Task: estimate the LAK on r2SCAN geometries result for InAs (F-43m) with Si on 1.56% of the In sites (2.8×10²⁰ cm⁻³) (periodic array of neutral dopants, at the undoped r2SCAN+rVV10 lattice, no spin-orbit coupling) (remark: the same calculation in HSE06 missed its lab check).
Answer: BM shift (undoped host, RBA, same electron density n) 1.153 eV, m*_opt (undoped host, rigid bands, same electron concentration) 0.242 mₑ and unscreened plasma energy of the undoped host in the rigid-band approximation at the same electron concentration 1.26 eV

Task: estimate the r2SCAN + one-dimensional multiphonon theory with HSE06 coupling result for interstitial Ga in wurtzite GaN in P63mc (net spin 1 μB at charge +2 and 0 μB at charge +1) (remark: one vibration describes it poorly; such values missed their lab check badly, and real capture can be far faster).
Answer: σp(T = 300 K) for direct multiphonon capture of a hole at a defect of charge +1 3.7e-20 cm²

Task: estimate the optB88-vdW//rev-vdW-DF2 result for Al(CH3)2Cl adsorbed on the CH3-precovered Al-terminated θ-CuAl2(001) surface (6.8 CH3/nm²) (slab cell with a surface area of 1.46 nm²) (remark: the same calculation in rev-vdW-DF2 missed its lab check on clean surfaces; the surface itself rearranges).
Answer: binding energy to the surface (negative if bound) -0.69 eV

Q: What does RPBE on r2SCAN geometries give for ruthenium in place of an tantalum atom in amorphous Ta2N (average over sites) (remark: not checked against measurements; a learned potential made the glass; some hops differ from the host atom's; only 2 sites gave a value; sites were chosen for an easy hop of the host's atom)?
A: The solute–vacancy binding energy for an adjacent Ta vacancy (positive = attraction) is -0.10 eV and the ΔEa vs Ta self-diffusion, vacancy hop (barrier difference − binding) is -0.14 eV.

Q: What does r2SCAN+rVV10 give for Y-substituted m-phase ZrO2 (P21/c) with an Y cation fraction of 18.8% and a compensating O-vacancy fraction of 4.69% (relaxed lattice parameters and positions (zero stress), one Zr26Y6O61 SQS, no configurational averaging)?
A: The average dynamical charge of Y, Born (transverse) is 3.92 e, the average dynamical charge of Zr, Born (transverse) is 5.18 e and the average dynamical charge of O, Born (transverse) is -2.59 e.

Task: estimate the r2SCAN result for an In atom (bonded to 5 O and 1 H; to 5 O without the defect; 2.00 Å from the defect) at interstitial H (charge -1; as H on metal; nearest metals In at 1.8 Å, In at 2.0 Å, In at 3.0 Å, Ga at 3.0 Å and Zn at 3.2 Å) in amorphous In-Ga-Zn oxide (In:Ga:Zn = 2:1:2) (remark: not checked against measurements; a learned potential made the glass; usually not the lowest form at this charge; without the cell's charged background, about 0.2 eV higher per unit of positive charge; with the core hole its sign may differ).
Answer: In 1s binding energy shift without final-state effects, relative to the In average in the defect-free film -0.20 eV and initial-state In 1s core-level binding energy shift relative to the same atom in the defect-free structure -0.41 eV

Q: What does DD-RSH-CAM give for a nitrogen-on-fluorine substitution (N(F)) in rhombohedral YOF (remark: a further charge may be stable; the carriers may be the host's own; a charge may not be stable)?
A: The highest stable charge state is 4 e.

Task: estimate the HSE06 on r2SCAN+rVV10 geometries result for TiO2:Pb,Ta (α-PbO2 type, 1 Pb_Ti + 2 Ta_Ti per 8 f.u.) (space group P1, fully optimized lattice, most stable atomic arrangement found) (remark: not checked against measurements; the α-PbO2-type cell is partly reconstructed; the α-PbO2-type cell's phonons weren't tested).
Answer: calculated band gap 2.83 eV

Q: What does HSE06+rVV10 on r2SCAN+rVV10 geometries give for one Hf atom on free-standing graphene bearing a double vacancy with 4 rim substitutions alternating between N and O (remark: the same calculation in r2SCAN+rVV10 missed its lab check)?
A: The Eb at the lowest-energy site, relative to the free atom (positive = bound) is 7.83 eV, the transition-state energy for penetration relative to the free atom is -4.90 eV, the energy relative to an adatom on the pristine sheet at its deepest site is -6.20 eV and the energy of the penetration transition state referenced to the adatom on the pristine sheet is -3.27 eV.

Task: estimate the PBEsol result for C_i at an asymmetric Σ27 GB in bcc W ((1 -4 1)/(-11 -4 5), 35.4°) (ML-potential energy ranking 3 of 77 (1 = lowest energy), solute loading 0.78 atoms per nm²) (remark: not checked against measurements; the solute changed the boundary's structure).
Answer: segregation energy relative to the most stable bulk W site (negative = bound) -2.68 eV

Task: estimate the LAK on r2SCAN geometries result for an O atom (bonded to 1 In and 2 Zn; to 2 In and 1 Zn without the defect; 2.90 Å from the defect) at an O vacancy holding two H (charge 0; as two H on metals; the missing O was bonded to 3 In and 1 Zn; nearest metals In at 2.1 Å, In at 2.1 Å, In at 2.1 Å, In at 3.3 Å and In at 3.8 Å) in amorphous In-Ga-Zn oxide (In:Ga:Zn = 4:1:1) (remark: such values missed their lab check; a learned potential made the glass; includes a lasting rearrangement of the glass).
Answer: ¹⁷O quadrupole coupling C_Q (eQV_zz/h) 2.37 MHz

Q: What does PBEsol + Landauer transport give for Mn at the Σ5 (310)[001] symmetric tilt grain boundary in bcc Mo (substituting for Mo, 6.37 solute atoms per nm²) (remark: the same calculation in r2SCAN missed its lab check on pure metals' clean boundaries; the functionals differ widely on the added resistance; what a magnetic solute adds depends strongly on the functional; the functionals differ on the solute's moment; may not be converged)?
A: The RA of the spin-up channel alone is 1.72 fΩ m² and the spin-resolved specific resistance (spin down) is 1.32 fΩ m².

Q: What does CCSD(T)//ωB97X-D3(BJ) give for the polar dissociation of an isolated SiF(OSiH3) molecule to Si(OSiH3)⁺ and F⁻ by electron impact (remark: not checked against measurements)?
A: The 0 K thermochemical threshold energy is 9.44 eV.

Q: What does ωB97X-D3(BJ) give for gaseous Ta(vinyl)F4 (name: tetrafluoro(vinyl)tantalum)?
A: The maximum bond angle θ(F-Ta-F) is 177 deg.

Task: estimate the TASK result for •Si≡(Ge,O,Si) dangling bond near the interface of the HfO2/SiO2/Si0.5Ge0.5(001) stack with the Si0.5Ge0.5 strained to Si (0.4-Å depth in Si0.5Ge0.5 relative to interface 4, where the lower (001) face of Si0.5Ge0.5 meets SiO2) (remark: one site in one model; the same calculation in HSE06 failed its lab check on Si and SiC).
Answer: thermodynamic charge-state transition energy (0/-1) from the valence band top of Si0.5Ge0.5 0.29 eV

Q: What does transition-state theory on ωB97M(2)//PBE0-D3(BJ) give for the gas-phase reaction SiH2Me2 + H2O → SiHMe2(OH) + H2 (remark: not checked against measurements; the barrier from the reactants' complex may be much higher)?
A: The log10(k′/s⁻¹), with k′ the pseudo-first-order rate constant at 100 Pa co-reactant and 200 °C is -14.3, the log10(k′/s⁻¹), with k′ the pseudo-first-order rate constant at 100 Pa co-reactant and 300 °C is -11.3 and the log10(k′/s⁻¹), with k′ the pseudo-first-order rate constant at 100 Pa co-reactant and 400 °C is -9.2.

Q: What does r2SCAN give for a Zn atom (bonded to 4 O; 3.09 Å from the defect) at an O vacancy (charge 0; the missing O was bonded to 3 In; nearest metals In at 1.7 Å, In at 1.8 Å, In at 2.1 Å, Zn at 3.1 Å and In at 3.2 Å) in non-crystalline InGaZnO4 (remark: not checked against measurements; a learned potential made the glass; with the core hole its sign may differ)?
A: The Zn 1s binding energy shift without final-state effects, relative to the Zn average in the defect-free film is 0.14 eV and the initial-state Zn 1s core-level binding energy shift relative to the same atom in the defect-free structure is 0.05 eV.

Task: estimate the rev-vdW-DF2//r2SCAN+rVV10 result for the reaction RuO4 → RuO4* (in which the surface's Si-N bond parts) at a full inhibitor layer of acetic acid (bound by AcOH + NH2* → C2H3O2* + NH3; 4.3 per nm²), less one molecule per cell, on amorphous Si3N4 with 4.3 NH2 and 4.3 NH per nm² (1.16 nm² cell) (remark: not checked against measurements; from a constrained structure, not a true saddle; its edge-sharing tetrahedra may be unusually reactive; one patch of a glass that a learned potential made; other bonds change too; the slab has a lower form; the true top may be higher).
Answer: ΔETS (vs. separated reactants) 1.29 eV, ΔE‡ (from the adsorbed state) 1.85 eV and transition-state energy difference between the inhibited and uninhibited surfaces (inhibited − uninhibited, each at its best site) 0.96 eV

Task: estimate the LAK on r2SCAN geometries result for an O atom (bonded to 2 In and 1 Ga at 1.84 to 2.19 Å) in non-crystalline In-Ga oxide of metal composition In:Ga = 1:1 (undefected host, quenched structure no. 3) (remark: such values missed their lab check; a learned potential made the glass; the sign means little, as η is near 1).
Answer: ¹⁷O quadrupole coupling C_Q (eQV_zz/h) 4.74 MHz

Q: What does rev-vdW-DF2 give for SiN(CH3)2/CoSi2(111) (Si-terminated)?
A: The minimum Si(ads)-Si(surf) bond distance is 2.45 Å, the nearest-neighbour Si_ads–Co_surf distance is 2.47 Å, the length of the C–N bond in the adsorbed state is 1.46 Å and the length of the N–Si bond in the adsorbed state is 1.73 Å.

Task: estimate the r2SCAN ΔSCF on r2SCAN+rVV10 geometries result for a Si atom (bonded to 3 O and C) of gaseous trimethoxy(propyl)silane (Si(nPr)(OMe)3) (free gas-phase molecule).
Answer: silicon 2p3/2 ionisation energy referred to the vacuum level and calibrated against one measured line 107.13 eV, ΔEB(Si 2p3/2) relative to Si bound to 4 H in SiH4(g) 0.03 eV, initial-state contribution to the Si 2p3/2 core-level shift relative to Si bonded to 4 H in gas-phase SiH4 0.33 eV and final-state effect on the Si 2p3/2 core-electron binding energy shift from Si bonded to 4 H in gaseous SiH4 -0.30 eV

Task: estimate the rev-vdW-DF2 result for the reaction SiHCH2CHCH2* → CH2CHCH2* + SiH* on Ni-terminated δ-Ni2Si(100) (axes b < a < c).
Answer: breaking C-Si bond distance at the TS 2.12 Å, ν‡ (magnitude of the imaginary frequency, fixed slab) 73 cm⁻¹, q_Bader(ads) at the TS 0.19 e and ΔZPE‡ (forward) -0.02 eV

Q: What does r2SCAN on r2SCAN+rVV10 geometries give for an N atom (bonded to 2 C and Si, and to Hf of the surface) of intact adsorbed SiMe3(NMe2) on clean m-HfO2(-111) (0.76 nm⁻² coverage)?
A: The Bader charge on N in the ground state is -1.47 e, the QTAIM charge of N in the presence of the core hole, including the hole's charge is -1.30 e and the extra electrons in the adsorbate's Bader volumes with the core hole relative to the ground state (overestimate of charge transfer) is 0.14.

Task: estimate the PBE0-D3(BJ)//ωB97X-D3(BJ) result for the dissociation of gaseous BiI into Bi and I atoms (remark: not checked against measurements).
Answer: 0 K bond dissociation energy 2.23 eV